According to r²SCAN, a Ga-for-Zn substitution (Ga_{Zn}) in intermetallic TiNbZn₄ (F4̄3m) (1 in 16) has a density of states within about 0.4 eV of the Fermi level of 0.872 states/eV per atom.
At the HSE level, a W-for-Zr substitution (W_{Zr}) in zirconium rhodium platinum silicide Zr₂RhPt₃Si₄ (P4̄m2) (1 in 8) (remark: doubtful: it includes the strain energy of another functional's geometry) shows a substitution energy of 4.49 eV.